First-principles data

* AuIn2SnBi (P3m1), +3% biaxial strain in the (0001) plane, other dimensions held: HSE06 hybrid DFT DOS near E<sub>F</sub> (about ±0.2 eV) 0.392 states/eV per atom